Calculated properties

| compound | space group | theory | remark | result |
|---|---|---|---|---|
| Er3O2F5 | Pnma, #62 | r2SCAN | - | highest phonon frequency 628 cm-1; highest longitudinal phonon frequency at gamma 628 cm-1; mean phonon frequency 284 cm-1; Debye temperature of the mean phonon frequency 544 K; widest phonon gap 7 cm-1; zero point energy 52.8 meV/atom |
| MnTi2P3O12 | R-3c, #167 | r2SCAN+U | has imaginary modes; may be too low, without LO-TO splitting | highest phonon frequency 1071 cm-1 |
| SrZnB2O5 | C2 | r2SCAN | - | highest phonon frequency 1497 cm-1; highest longitudinal phonon frequency at gamma 1494 cm-1; mean phonon frequency 514 cm-1; Debye temperature of the mean phonon frequency 987 K; widest phonon gap 165 cm-1; zero point energy 95.7 meV/atom |
| BiAgTe2 | R-3m, #166 | r2SCAN+rVV10 | has imaginary modes; may be too low, without LO-TO splitting | highest phonon frequency 138 cm-1 |
| GaAlP2O8 | C2, #5 | r2SCAN | - | highest phonon frequency 1237 cm-1; highest longitudinal phonon frequency at gamma 1237 cm-1; mean phonon frequency 527 cm-1; Debye temperature of the mean phonon frequency 1012 K; widest phonon gap 288 cm-1; zero point energy 98.1 meV/atom |
| ScYO2S | P4mm, #99 | r2SCAN | - | highest phonon frequency 721 cm-1; highest longitudinal phonon frequency at gamma 652 cm-1; mean phonon frequency 312 cm-1; Debye temperature of the mean phonon frequency 599 K; widest phonon gap 8 cm-1; zero point energy 58.1 meV/atom |
| AgYO3 | Pbcm, #57 | r2SCAN | - | highest phonon frequency 686 cm-1; highest longitudinal phonon frequency at gamma 686 cm-1; mean phonon frequency 324 cm-1; Debye temperature of the mean phonon frequency 621 K; widest phonon gap 35 cm-1; zero point energy 60.2 meV/atom |
| SrBr2 | Pnma, #62 | r2SCAN+rVV10 | - | highest phonon frequency 184 cm-1; highest longitudinal phonon frequency at gamma 184 cm-1; mean phonon frequency 101 cm-1; Debye temperature of the mean phonon frequency 193 K; widest phonon gap 0 cm-1; zero point energy 18.7 meV/atom |
| AlMn3C | Pm-3m, #221 | r2SCAN | - | highest phonon frequency 719 cm-1; mean phonon frequency 289 cm-1; Debye temperature of the mean phonon frequency 555 K; widest phonon gap 182 cm-1; zero point energy 53.8 meV/atom; isochoric specific heat at 298 K 0.508 J/(g K) |
| Ni4YAs2 | P4_2/mnm, #136 | r2SCAN | - | highest phonon frequency 282 cm-1; mean phonon frequency 176 cm-1; Debye temperature of the mean phonon frequency 337 K; widest phonon gap 0 cm-1; zero point energy 32.7 meV/atom; isochoric specific heat at 298 K 0.346 J/(g K) |
| Fe3B2 | P4/mbm, #127 | r2SCAN | - | highest phonon frequency 739 cm-1; mean phonon frequency 364 cm-1; Debye temperature of the mean phonon frequency 698 K; widest phonon gap 151 cm-1; zero point energy 67.6 meV/atom; isochoric specific heat at 298 K 0.505 J/(g K) |
| Sm3SbO3 | C2/m | r2SCAN | - | highest phonon frequency 565 cm-1; highest longitudinal phonon frequency at gamma 564 cm-1; mean phonon frequency 229 cm-1; Debye temperature of the mean phonon frequency 439 K; widest phonon gap 24 cm-1; zero point energy 42.6 meV/atom |
| ZrCdLi2F8 | I-4, #82 | r2SCAN | - | highest phonon frequency 607 cm-1; highest longitudinal phonon frequency at gamma 607 cm-1; mean phonon frequency 297 cm-1; Debye temperature of the mean phonon frequency 569 K; widest phonon gap 9 cm-1; zero point energy 55.2 meV/atom |
| RuY6O12 | R-3, #148 | r2SCAN | may be too low, without LO-TO splitting | highest phonon frequency 677 cm-1 |
| TiAlN2 | P4/mmm, #123 | r2SCAN | - | highest phonon frequency 698 cm-1; mean phonon frequency 426 cm-1; Debye temperature of the mean phonon frequency 817 K; widest phonon gap 0 cm-1; zero point energy 79.2 meV/atom; isochoric specific heat at 298 K 0.683 J/(g K) |
| YTeF | P4/nmm, #129 | r2SCAN+rVV10 | - | highest phonon frequency 393 cm-1; highest longitudinal phonon frequency at gamma 393 cm-1; mean phonon frequency 162 cm-1; Debye temperature of the mean phonon frequency 311 K; widest phonon gap 0 cm-1; zero point energy 30.2 meV/atom |
| WSnO4 | P2_1/c, #14 | r2SCAN | - | highest phonon frequency 895 cm-1; highest longitudinal phonon frequency at gamma 895 cm-1; mean phonon frequency 343 cm-1; Debye temperature of the mean phonon frequency 658 K; widest phonon gap 57 cm-1; zero point energy 63.7 meV/atom |
| FeSr2H6 | Fm-3m, #225 | r2SCAN | - | highest phonon frequency 1668 cm-1; mean phonon frequency 770 cm-1; Debye temperature of the mean phonon frequency 1477 K; widest phonon gap 496 cm-1; zero point energy 143.2 meV/atom; isochoric specific heat at 298 K 0.439 J/(g K) |
| ZnGdPO | R-3m, #166 | r2SCAN | - | highest phonon frequency 548 cm-1; highest longitudinal phonon frequency at gamma 536 cm-1; mean phonon frequency 233 cm-1; Debye temperature of the mean phonon frequency 447 K; widest phonon gap 33 cm-1; zero point energy 43.4 meV/atom |
| AlCu2Ba2F12 | P-1, #2 | r2SCAN | may be too low, without LO-TO splitting | highest phonon frequency 673 cm-1 |
| AlCr3B4 | Pmmm, #47 | r2SCAN | may be too low, without LO-TO splitting | highest phonon frequency 948 cm-1 |
| CoZnP2O7 | P2_1/c, #14 | r2SCAN+U | - | highest phonon frequency 1236 cm-1; highest longitudinal phonon frequency at gamma 1233 cm-1; mean phonon frequency 486 cm-1; Debye temperature of the mean phonon frequency 931 K; widest phonon gap 188 cm-1; zero point energy 90.3 meV/atom |
| SnMgNd2O6 | P2_1/c, #14 | r2SCAN | - | highest phonon frequency 660 cm-1; highest longitudinal phonon frequency at gamma 655 cm-1; mean phonon frequency 331 cm-1; Debye temperature of the mean phonon frequency 635 K; widest phonon gap 11 cm-1; zero point energy 61.6 meV/atom |
| HfRuP | P-62m | r2SCAN | - | highest phonon frequency 378 cm-1; mean phonon frequency 202 cm-1; Debye temperature of the mean phonon frequency 388 K; widest phonon gap 19 cm-1; zero point energy 37.6 meV/atom; isochoric specific heat at 298 K 0.219 J/(g K) |